Formula & Space group & Case & Theory & Remark & Result \\
\hline
F⁻-mediated splitting of WO$_{2}$(OH)-OWO$_{2}$OH (WO$_{3}$ model cluster) at its W–O bond under aqueous conditions & - & 1 further explicit water, etchant at 1 mol/L, a path on which the metal first binds the new group & ωB97M-V/C-PCM//B3LYP-D4 & this method missed its lab check; the change with temperature is unreliable; rough, as its top isn't a saddle; the metal has fewer neighbors than in many solids, so may react far more easily than its film; the metal may hold too few waters; with so few waters the barrier may be far off; ωB97M-V's barriers on metals are below measured ones; forms with a further bridge, which can be much lower, were left out & log10 of the Eyring rate per bond in s⁻¹ (80 °C, 1 mol/L of etchant) 6.7 \\
Si(111), with one Br on each top Si atom & - & etch step (*Si)3SiBr + Cl(g) → Si-Cl-Si, with the radical bridging the two atoms whose bond has parted (Cl• breaking the Si-Si back bond), 1.15 nm² cell & RPBE//r2SCAN+rVV10 & not checked against measurements; its electronic state is in doubt; without the halogen atom's spin-orbit coupling & reaction energy (from the separated reactants to the product) 1.23 eV \\
gas-phase protonolysis TS for Rh(CH$_{2}$CHCH$_{2}$)(CO)$_{2}$ + PH$_{3}$ → Rh(PH$_{2}$)(CO)$_{2}$ + CH$_{3}$CHCH$_{2}$ & - & singlet path, step 1 of 2 & ωB97X-D3(BJ) & - & Rh-C distance (bond that the reaction breaks) 2.15 Å; Rh-C Mayer bond order (bond that the reaction breaks) 1.66; H-P distance (bond that the reaction breaks) 1.79 Å; H-P Mayer bond order (bond that the reaction breaks) 0.43; Rh-P distance (bond that the reaction forms) 2.42 Å; Rh-P Mayer bond order (bond that the reaction forms) 0.68 \\
bimolecular gas-phase exchange CuI + BCl$_{3}$ → CuCl + BCl$_{2}$I & - & - & CCSD(T)//ωB97X-D3(BJ) & not checked against measurements & reaction enthalpy at 298 K 65.9 kJ/mol \\
loss of CH$_{3}$C(CH$_{2}$)CH$_{3}$ from adsorbed Zr(CH$_{3}$C(CH$_{2}$)CH$_{3}$)I3, giving ZrI$_{3}$* + CH$_{3}$C(CH$_{2}$)CH$_{3}$* on Al-terminated D023-ZrAl$_{3}$(110) & - & - & optB88-vdW//rev-vdW-DF2 & this method puts whole depositions too far uphill & reaction energy (each species adsorbed separately) 0.21 eV \\
clean cubic TaN(100) in a distorted geometry & - & surface Ta atom (bonded to 5 N, and to F of the adsorbate; 0.5 Å below the adsorbate-free surface's top heavy atom) beside adsorbed atomic F, coverage 0.65 per nm² & r2SCAN+rVV10 & the thin slab distorts; the surface is metastable, as it has a lower form & shortest bond length Ta-N 2.19 Å; longest bond length Ta-N 2.34 Å; bond length Ta-F (to the adsorbate) 1.91 Å \\
bimolecular gas-phase exchange CoCl$_{2}$ + SiH$_{2}$Cl$_{2}$ → CoHCl + SiHCl$_{3}$ & - & - & ωB97X-D3(BJ) & - & reaction entropy at 298 K and 1 bar 0.4 J/(mol K); zero-point contribution to the reaction enthalpy -5.6 kJ/mol \\
(110)Si/SiO$_{2}$ structure & - & Si atom (bonded to 1 O at 1.66 Å and 3 Si at 2.35 to 2.39 Å; 5.2 Å from the defect's centre; 1.0 Å into the Si from the interface) at interstitial H (charge -1; 1.3 Å into the amorphous SiO2 from the interface) in a stack & r2SCAN ΔSCF on HSE06 geometries & atoms' shifts narrowly missed their lab check; one small model of the interface; the frozen core made Si's shifts 12% too large in test molecules & core-level Si 2p binding-energy shift (relative to the same atom without the defect) -0.23 eV \\
bixbyite Y$_{2}$O$_{3}$ & - & ($\mathrm{Ge_{Y}}$ + $\mathrm{V_{Y}}$) complex, charge -1, spin 1/2, on the Y site with 6 O at a mean 2.28 Å and the Y site with 6 O at a mean 2.28 Å, about C1 symmetry, nucleus: O with 4 Y at 2.20 to 2.33 Å, 2.89 Å from the atom with the most spin & hybrid DFT (HSE06) & this charge is never the stable one & net p spin on the atom (in its PAW sphere) 0.024 electrons \\
zinc-blende GaAs & F$\bar{4}$3m & $\mathrm{Sb_{Ga}}$, net spin 0 μB at charge +2 and 1 μB at charge +1 & hybrid DFT (HSE06) & such values missed their lab check & relaxation energy (charge +2, from the geometry of charge +1) 0.18 eV; Huang Rhys factor (charge +2, from the geometry of charge +1) 9.0; effective phonon energy (charge +2, along the +2/+1 configuration coordinate) 19 meV; relaxation energy (charge +1, from the geometry of charge +2) 0.18 eV; Huang Rhys factor (charge +1, from the geometry of charge +2) 9.2; effective phonon energy (charge +1, along the +2/+1 configuration coordinate) 18 meV \\
OsAl & Pm$\bar{3}$m & $\mathrm{Be_{Al}}$ & RPBE on r2SCAN geometries & not checked against measurements & solution energy (against bulk Be and bulk Al) 1.05 eV \\
Hf(NH$_{3}$)Cl$_{3}$ on Hf/N-terminated HfN(100) & - & - & RPBE//rev-vdW-DF2 & the same calculation in rev-vdW-DF2 missed its lab check & formation energy (against Hf(s), HCl(g), NH3(g) and H2(g)) -6.14 eV \\